First-principles data

## MgMnO12P3Ti (space group Cc, no. 9)
PBEsol+U results
remark: signs depend on the cell's orientation
piezoelectric constant d31: 1.0 pC/N
piezoelectric constant d32: -1.0 pC/N
piezoelectric constant d33: 1.0 pC/N
piezoelectric constant d35: -0.9 pC/N

## BaAg2TiS4 (space group I222)
r2SCAN results
remark: signs depend on the cell's orientation
piezoelectric constant d14: -8.5 pC/N
piezoelectric constant d25: 22.4 pC/N
piezoelectric constant d36: -6.8 pC/N

## Cu3TaTeSe3 (space group R3m)
r2SCAN results
remark: signs depend on the cell's orientation
piezoelectric constant d15: -2.7 pC/N
piezoelectric constant d22: -2.4 pC/N
piezoelectric constant d31: -1.9 pC/N
piezoelectric constant d33: 2.2 pC/N

## Ag2BeS4Si (space group I-4, no. 82)
r2SCAN results
remark: signs depend on the cell's orientation
piezoelectric constant d14: 13.3 pC/N
piezoelectric constant d15: -0.3 pC/N
piezoelectric constant d31: 0.6 pC/N
piezoelectric constant d36: 1.8 pC/N

## BiHO6Se2 (space group Cc, no. 9)
r²SCAN+rVV10 and r²SCAN results
remark: signs depend on the cell's orientation
piezoelectric constant d11: -2.0 pC/N
piezoelectric constant d12: -2.4 pC/N
piezoelectric constant d13: 6.1 pC/N
piezoelectric constant d15: 4.7 pC/N
piezoelectric constant d24: -2.3 pC/N
piezoelectric constant d26: -8.5 pC/N

## alpha-cupric nitrate
r²SCAN and HSE06 results
remark: signs depend on the cell's orientation
piezoelectric constant d15: 1.8 pC/N
piezoelectric constant d24: -5.8 pC/N
piezoelectric constant d31: 1.4 pC/N
piezoelectric constant d32: -7.1 pC/N
piezoelectric constant d33: 0.4 pC/N

## dilithium tetraborate (space group I4_1cd, no. 110)
r2SCAN results
remark: signs depend on the cell's orientation
piezoelectric constant d15: -6.4 pC/N
piezoelectric constant d31: 2.0 pC/N
piezoelectric constant d33: -20.4 pC/N
experimental value: piezoelectric coefficient d15 8.07 pC/N (single crystal), piezoelectric coefficient d31 -2.63 pC/N (single crystal, 298 K), piezoelectric coefficient d33 19.5 pC/N (single crystal, 298 K)

## CaGe2O7V (space group C2, no. 5)
r²SCAN+U and HSE06 results
remark: signs depend on the cell's orientation
piezoelectric constant d14: 28.5 pC/N
piezoelectric constant d16: -7.6 pC/N
piezoelectric constant d21: 2.0 pC/N
piezoelectric constant d22: -3.5 pC/N
piezoelectric constant d23: -2.3 pC/N
piezoelectric constant d25: 4.9 pC/N

## Cu2HgSe4Si (space group Pmn2_1, no. 31)
r2SCAN results
remark: signs depend on the cell's orientation
piezoelectric constant d15: -9.4 pC/N
piezoelectric constant d24: -3.0 pC/N
piezoelectric constant d31: -0.9 pC/N
piezoelectric constant d32: -3.0 pC/N
piezoelectric constant d33: 3.2 pC/N

## ZnInGaSe3S (space group P1)
r²SCAN+rVV10 and r²SCAN results
remark: signs depend on the cell's orientation
piezoelectric constant d11: 0.3 pC/N
piezoelectric constant d12: -0.2 pC/N
piezoelectric constant d13: -0.1 pC/N
piezoelectric constant d14: 4.6 pC/N
piezoelectric constant d15: 1.6 pC/N
piezoelectric constant d16: 0.3 pC/N

## pseudo-orthorhombic CAS2
r2SCAN results
remark: signs depend on the cell's orientation
piezoelectric constant d34: 1.5 pC/N
piezoelectric constant d36: -0.5 pC/N

## CdBeSe2 (space group Pmn21)
r2SCAN results
remark: signs depend on the cell's orientation
piezoelectric constant d15: 0.4 pC/N
piezoelectric constant d24: 3.3 pC/N
piezoelectric constant d31: 0.2 pC/N
piezoelectric constant d32: 0.6 pC/N
piezoelectric constant d33: -1.7 pC/N

## BaCaMgPSb (space group Cmc2_1, no. 36)
r²SCAN+rVV10 and r²SCAN results
remark: signs depend on the cell's orientation
piezoelectric constant d15: 0.3 pC/N
piezoelectric constant d24: 21.8 pC/N
piezoelectric constant d31: -7.1 pC/N
piezoelectric constant d32: 25.1 pC/N
piezoelectric constant d33: -13.5 pC/N

## AsGePZn (space group Cc, no. 9)
r2SCAN results
remark: signs depend on the cell's orientation
piezoelectric constant d11: -0.5 pC/N
piezoelectric constant d12: -0.1 pC/N
piezoelectric constant d13: 0.0 pC/N
piezoelectric constant d15: 1.2 pC/N
piezoelectric constant d24: -1.1 pC/N
piezoelectric constant d26: 0.8 pC/N

## Cd2HgSSe2 (space group Cmc2_1, no. 36)
r²SCAN+rVV10 and r²SCAN results
remark: signs depend on the cell's orientation
piezoelectric constant d15: -15.0 pC/N
piezoelectric constant d24: -16.6 pC/N
piezoelectric constant d31: -5.8 pC/N
piezoelectric constant d32: -7.0 pC/N
piezoelectric constant d33: 11.4 pC/N

## magnesium orthotellurate (space group R3, no. 146)
r2SCAN results
remark: signs depend on the cell's orientation
piezoelectric constant d11: 1.2 pC/N
piezoelectric constant d14: -1.1 pC/N
piezoelectric constant d15: 2.6 pC/N
piezoelectric constant d22: 0.7 pC/N
piezoelectric constant d31: -0.5 pC/N
piezoelectric constant d33: 2.0 pC/N

## Ga2GeSe (space group I-42d)
r2SCAN results
remark: signs depend on the cell's orientation
piezoelectric constant d14: 10.0 pC/N
piezoelectric constant d36: 8.9 pC/N

## beta-digallium triselenide
r2SCAN results
remark: signs depend on the cell's orientation
piezoelectric constant d11: -2.9 pC/N
piezoelectric constant d12: 1.9 pC/N
piezoelectric constant d13: 0.7 pC/N
piezoelectric constant d15: -0.2 pC/N
piezoelectric constant d24: 5.2 pC/N
piezoelectric constant d26: 2.7 pC/N

## Ag2CdSe3SiTe (space group Cm, no. 8)
r²SCAN+rVV10 and r²SCAN results
remark: signs depend on the cell's orientation
piezoelectric constant d11: -0.4 pC/N
piezoelectric constant d12: 2.1 pC/N
piezoelectric constant d13: -1.0 pC/N
piezoelectric constant d15: 14.1 pC/N
piezoelectric constant d24: -12.1 pC/N
piezoelectric constant d26: -0.9 pC/N

## ZnMnGa4Se8 (space group C2)
r²SCAN+rVV10 and PBEsol+U results
remark: signs depend on the cell's orientation
piezoelectric constant d34: -1.9 pC/N
piezoelectric constant d36: 0.7 pC/N

## Cu2ZnSiTeS3 (space group Cm)
r2SCAN results
remark: signs depend on the cell's orientation
piezoelectric constant d11: 0.2 pC/N
piezoelectric constant d12: 0.3 pC/N
piezoelectric constant d13: -1.0 pC/N
piezoelectric constant d15: 1.6 pC/N
piezoelectric constant d24: -0.9 pC/N
piezoelectric constant d26: -0.8 pC/N

## CdMgTe2 (space group R3m, no. 160)
r²SCAN+rVV10 and r²SCAN results
remark: signs depend on the cell's orientation
piezoelectric constant d15: 2.3 pC/N
piezoelectric constant d22: 2.9 pC/N
piezoelectric constant d31: 2.0 pC/N
piezoelectric constant d33: -4.2 pC/N

## GeIn2MgO6 (space group R3, no. 146)
r2SCAN results
remark: signs depend on the cell's orientation
piezoelectric constant d11: -1.2 pC/N
piezoelectric constant d14: 1.4 pC/N
piezoelectric constant d15: -3.3 pC/N
piezoelectric constant d22: -0.2 pC/N
piezoelectric constant d31: 0.0 pC/N
piezoelectric constant d33: -7.3 pC/N

## BaHgS2 (space group Pmc2_1, no. 26)
r²SCAN+rVV10 and r²SCAN results
remark: signs depend on the cell's orientation
piezoelectric constant d15: 26.7 pC/N
piezoelectric constant d24: 2.3 pC/N
piezoelectric constant d31: 6.4 pC/N
piezoelectric constant d32: -4.0 pC/N
piezoelectric constant d33: 2.0 pC/N